DFT results

Calculations on gaseous MoO2Cl(NEt2) (name: chloro(diethylamido)dioxomolybdenum) with ωB97M-V//ωB97X-D3(BJ) (remark: the ion is at best metastable) yield an E(cation//cation) − E(cation//neutral) of -0.55 eV. With ωB97M-V//ωB97X-D3(BJ), we obtain for gaseous WO2(OMe)2 (name: dimethoxodioxotungsten) an E(cation//cation) − E(cation//neutral) of -0.63 eV. Calculations on gaseous AlF2I (name: difluoroiodoaluminium) with ωB97M-V//ωB97X-D3(BJ) yield an E(cation//cation) − E(cation//neutral) of -0.39 eV and an E(anion//anion) − E(anion//neutral) of -0.98 eV. Calculations on gaseous NbCl4(NHMe) (name: tetrachloro(methylamido)niobium) with ωB97M-V//ωB97X-D3(BJ) (remark: the ion is at best metastable) yield an E(cation//cation) − E(cation//neutral) of -1.20 eV. With ωB97M-V//ωB97X-D3(BJ), we obtain for gaseous AsHMe2 (name: dimethylarsine) an E(cation//cation) − E(cation//neutral) of -0.64 eV. With ωB97M-V//ωB97X-D3(BJ), we obtain for gaseous Ni(CO)2(N2) (name: dicarbonyl(dinitrogen)nickel) an E(cation//cation) − E(cation//neutral) of -0.59 eV and an E(anion//anion) − E(anion//neutral) of -0.13 eV. With ωB97M-V//ωB97X-D3(BJ), we obtain for gaseous RhI(CO)2 (name: dicarbonyliodorhodium) an E(cation//cation) − E(cation//neutral) of -0.12 eV and an E(anion//anion) − E(anion//neutral) of -0.45 eV. With ωB97M-V//ωB97X-D3(BJ), we obtain for gaseous CFBr3 (name: tribromofluoromethane) a ΔE for cation relaxation from the neutral equilibrium structure to a rearranged structure of -0.31 eV and an E(anion//anion) − E(anion//neutral) of -1.02 eV. Calculations on gaseous TaH3 (name: tantalum trihydride) with ωB97M-V//ωB97X-D3(BJ) yield an E(cation//cation) − E(cation//neutral) of -0.27 eV and an E(anion//anion) − E(anion//neutral) of -0.12 eV. With ωB97M-V//ωB97X-D3(BJ), we obtain for gaseous F2 (name: fluorine) an E(cation//cation) − E(cation//neutral) of -0.25 eV. With ωB97M-V//ωB97X-D3(BJ), we obtain for gaseous Hf(CH2Ph)Cl3 (name: (benzyl)trichlorohafnium) a ΔE for cation relaxation from the neutral equilibrium structure to a rearranged structure of -1.00 eV and a ΔE for anion relaxation from the neutral geometry to a rearranged structure of -0.37 eV. Calculations on gaseous HfCl2(NMe2) (name: dichloro(dimethylamido)hafnium) with ωB97M-V//ωB97X-D3(BJ) yield an E(cation//cation) − E(cation//neutral) of -0.19 eV and an E(anion//anion) − E(anion//neutral) of -0.06 eV. Calculations on gaseous Si(NMe2)(OMe) (name: (dimethylamido)(methoxo)silicon) with ωB97M-V//ωB97X-D3(BJ) yield an E(cation//cation) − E(cation//neutral) of -0.55 eV. With ωB97M-V//ωB97X-D3(BJ), we obtain for gaseous EtOH (name: ethanol) an E(cation//cation) − E(cation//neutral) of -0.36 eV. Calculations on gaseous WBr5 (name: tungsten pentabromide) with ωB97M-V//ωB97X-D3(BJ) yield an E(cation//cation) − E(cation//neutral) of -0.09 eV and an E(anion//anion) − E(anion//neutral) of -0.26 eV. With ωB97M-V//ωB97X-D3(BJ), we obtain for gaseous Ru(C6H6) (name: (benzene)ruthenium) an E(cation//cation) − E(cation//neutral) of -0.12 eV and an E(anion//anion) − E(anion//neutral) of 0.00 eV. Calculations on gaseous TaH2F3 (name: trifluorodihydridotantalum) with ωB97M-V//ωB97X-D3(BJ) yield a ΔE for cation relaxation from the neutral equilibrium structure to a rearranged structure of -2.94 eV and an E(anion//anion) − E(anion//neutral) of -0.81 eV. Calculations on gaseous CFBrI (name: bromofluoroiodomethyl radical) with ωB97M-V//ωB97X-D3(BJ) yield an E(cation//cation) − E(cation//neutral) of -0.74 eV and an E(anion//anion) − E(anion//neutral) of -1.33 eV. Calculations on gaseous NiI (name: nickel monoiodide) with ωB97M-V//ωB97X-D3(BJ) (remark: a ground state's spin is unsure) yield an E(cation//cation) − E(cation//neutral) of 0.00 eV and an E(anion//anion) − E(anion//neutral) of -0.09 eV. Calculations on gaseous ZrCl(OMe) (name: chloro(methoxo)zirconium) with ωB97M-V//ωB97X-D3(BJ) (remark: a ground state's spin is unsure; not a one-electron transition, so may not be a spectrum's first strong band) yield an E(cation//cation) − E(cation//neutral) of -0.30 eV. With ωB97M-V//ωB97X-D3(BJ), we obtain for gaseous MoSF4 (name: tetrafluorosulfidomolybdenum) a ΔE for cation relaxation from the neutral equilibrium structure to a rearranged structure of -1.12 eV and an E(anion//anion) − E(anion//neutral) of -0.47 eV. Calculations on gaseous SiOF(OH) (name: fluoro(hydroxo)oxosilicon) with ωB97M-V//ωB97X-D3(BJ) yield an E(cation//cation) − E(cation//neutral) of -0.60 eV and an E(anion//anion) − E(anion//neutral) of -0.78 eV. Calculations on gaseous SbOCl3 (name: trichlorooxoantimony) with ωB97M-V//ωB97X-D3(BJ) yield an E(cation//cation) − E(cation//neutral) of -0.64 eV and an E(anion//anion) − E(anion//neutral) of -1.18 eV. Calculations on gaseous Ga(tBu) (name: (tert-butyl)gallium) with ωB97M-V//ωB97X-D3(BJ) yield an E(cation//cation) − E(cation//neutral) of -0.36 eV. Calculations on gaseous MgH(OiPr) (name: hydrido(isopropoxo)magnesium) with ωB97M-V//ωB97X-D3(BJ) yield an E(cation//cation) − E(cation//neutral) of -0.43 eV. With ωB97M-V//ωB97X-D3(BJ), we obtain for gaseous Mo(NH2) (name: amidomolybdenum) (remark: a structure keeps a stray imaginary mode) an E(cation//cation) − E(cation//neutral) of -0.10 eV and an E(anion//anion) − E(anion//neutral) of -0.05 eV. With ωB97M-V//ωB97X-D3(BJ), we obtain for gaseous Ta(CF3)Cl4 (name: tetrachloro(trifluoromethyl)tantalum) an E(cation//cation) − E(cation//neutral) of -1.93 eV and an E(anion//anion) − E(anion//neutral) of -0.50 eV. With ωB97M-V//ωB97X-D3(BJ), we obtain for gaseous TiF4(CO) (name: carbonyltetrafluorotitanium) (remark: DFT may falsely share the charge between the ion's pieces) an energy change of the cation on relaxation from the neutral geometry (cation consists of weakly bound fragments) of -1.75 eV. Calculations on gaseous Ge(OMe) (name: methoxogermanium) with ωB97M-V//ωB97X-D3(BJ) yield an E(cation//cation) − E(cation//neutral) of -0.43 eV and an E(anion//anion) − E(anion//neutral) of -0.15 eV. With ωB97M-V//ωB97X-D3(BJ), we obtain for gaseous Ta(OMe)2 (name: dimethoxotantalum) (remark: a ground state's spin is unsure) an E(cation//cation) − E(cation//neutral) of -0.26 eV and an E(anion//anion) − E(anion//neutral) of -0.06 eV. Calculations on gaseous SnHCl (name: chlorohydridotin) with ωB97M-V//ωB97X-D3(BJ) yield a ΔE for cation relaxation from the neutral equilibrium structure to a rearranged structure of -0.73 eV and an E(anion//anion) − E(anion//neutral) of -0.13 eV. Calculations on gaseous SiHMe2Cl (name: chlorodimethylsilane) with ωB97M-V//ωB97X-D3(BJ) yield an E(cation//cation) − E(cation//neutral) of -0.66 eV.